Simulation summary

With HSE06 ΔSCF, we obtain for an N atom (bonded to 1 Ge at 1.87 Å and 3 Ga at 1.97 to 2.02 Å; bonded to the added Ge; 1.4 Å into the GaN from the interface at the Ga face (0001) of GaN) at a Ga dangling bond (backed by three N) with Ge in place of the Ga (charge +1; spin moment 1 μB; 0.7 Å into the GaN from the interface at the Ga face (0001) of GaN) in a stack of slab of GaN with SiO2-covered polar faces (remark: atoms' shifts narrowly missed their lab check; one small model of the interface; the mean of any spin-split line) a N 1s BE shift vs. the same atom without the defect of 1.03 eV.
Calculations on an N atom (bonded to 2 C and Ta; one of 3 alike) of intact adsorbed Ta(NMe2)5 on clean β-Si3N4(0001) surface (areal coverage of 0.67 per square nanometer) with r2SCAN ΔSCF on r2SCAN+rVV10 geometries (remark: not checked against measurements; the surface is metastable, as it has a lower form; at best metastable, as a reacted form is lower) yield a core-level N 1s binding-energy shift relative to N bonded to 2 C and Ta in gaseous Ta(NMe2)5, a mean over 5 such atoms of 1.24 eV, an initial state contribution to the N 1s XPS shift relative to N bonded to 2 C and Ta in Ta(NMe2)5 vapour, mean of 5 such atoms of 2.38 eV and a relaxation contribution to the N 1s BE shift relative to N bonded to 2 C and Ta in the free Ta(NMe2)5 molecule, a mean over 5 such atoms of -1.14 eV.
With r2SCAN ΔSCF on r2SCAN+rVV10 geometries, we obtain for an N atom (bonded to 2 C and Hf, and to Hf of the surface) of intact adsorbed Hf(NEtMe)4 on (-111) face of monoclinic-phase HfO2 hydroxylated to 2.3 terminal and 2.3 bridging OH nm⁻² with 2.3 coadsorbed H2O nm⁻² (areal coverage of 0.76 per square nanometer) (remark: not checked against measurements; at best metastable, as a reacted form is lower; a bond of the surface opens) a N 1s BE shift with respect to N attached to 2 C and one Hf in gas-phase tetrakis(ethylmethylamino)hafnium of -0.06 eV, a N 1s initial-state shift vs. N bonded to 2 C and Hf in TEMAHf vapor of 1.01 eV and a ΔBE_final-state(N 1s) relative to N bonded to 2 C and Hf in TEMAHf(g) of -1.07 eV.
Calculations on an N atom (bonded to 4 Si at 1.86 to 1.95 Å; 3.2 Å from the defect's centre; 3.8 Å into the amorphous Si3N4 from the interface at the Ga face (0001) of GaN) at an N vacancy (charge +1; 5.3 Å into the amorphous Si3N4 from the interface at the N face (000-1) of GaN) in a stack of slab of GaN with Si3N4-covered polar faces with PBEsol ΔSCF on HSE06 geometries (remark: atoms' shifts narrowly missed their lab check; one small model of the interface; includes a wider rearrangement of the stack; atoms move off their sites; a bond of the stack has broken) yield a N 1s BE shift vs. the same atom without the defect of 1.58 eV, an initial-state N 1s binding energy shift relative to the same atom in the defect-free structure of 1.83 eV and a final-state contribution to the N 1s core-level shift relative to the same atom without the defect of -0.25 eV.
With HSE06 ΔSCF on r2SCAN+rVV10 geometries, we obtain for an N atom (bonded to 2 C and Hf; one of 4 alike) of intact adsorbed Hf(NEtMe)4 on silicon (100) surface (2×1) whose dimers each carry one hydrogen atom and one OH group, with all the groups on the same side of the row (areal coverage of 0.42 per square nanometer) (remark: not checked against measurements; the surface is metastable, as it has a lower form; at best metastable, as a reacted form is lower) a N 1s BE shift with respect to N attached to 2 C and one Hf in gas-phase tetrakis(ethylmethylamino)hafnium of -0.44 eV.
Calculations on an N atom (bonded to 2 H and C, and to Al of the surface; donating an H bond to O) of intact adsorbed aniline on clean α-Al2O3(1-102) surface (areal coverage of 0.82 per square nanometer) with PBEsol ΔSCF on r2SCAN+rVV10 geometries (remark: not checked against measurements) yield a ΔE_B(N 1s) relative to N bound to 2 H and C in aniline vapor of 0.50 eV.
Calculations on N at an interstitial site next to Ti substituting for Si (N_{i}–Ti_{Si}) in 4H-carborundum (4H polytype, charge -1, on the Si site with 4 C at 1.88 to 1.89 Å and the C site with 4 Si at 1.88 to 1.90 Å, atom: N with 1 C at 1.38 Å, 1 Si at 1.63 Å and 1 Ti at 1.83 Å, part of the defect) with PBEsol ΔSCF on r2SCAN geometries (remark: such values missed their lab check) yield a N 1s BE shift referenced to the nitrogen-on-carbon defect with charge +1 of -2.99 eV.
With HSE06 ΔSCF on r2SCAN+rVV10 geometries, we obtain for an N atom (bonded to O of the surface) of reacted NF3 (split into NO (with O from the slab, with no bond to the surface) and 3 × F (on Cu)) on bare Cu2O (111) substrate (areal coverage of 0.81 per square nanometer) (remark: not checked against measurements; another termination may be more stable; the surface is metastable, as it has a lower form; includes a rearrangement of the slab; other products may be lower; less sure, as electrons probably drifted into a level that the hole pulls down; functionals disagree widely) a nitrogen 1s core-electron binding energy shift (ΔCEBE) from N bonded to 3 F in gaseous NF3 of -6.17 eV.